First-principles data

compound & case & functional & remark & result \\
\hline
AlAs (F-43m) with 6.25% of the Al atoms replaced by Be (1.4×10²¹ cm⁻³) & periodic charge-neutral doping, pristine r2SCAN lattice constants, SOC not included & r2SCAN & not checked against measurements & distance of the Fermi level below the top of the valence band when as many holes are added to the undoped host's rigid bands 0.228 eV; D(EF) for rigid bands of the pure host at matched hole density 9e+21 per eV per cm³ \\
cleavage of the Si–O bond by HF in water for the Si(OH)2F-OSiH3 cluster model of SiO2 & extra explicit waters: 2, etchant: 1 M, mechanism: associative & r2SCAN-D4/SMD//B3LYP-D4 & this method missed its lab check & Gibbs free energy change from the separated reactants to the product complex at 25 °C 6.1 kJ/mol \\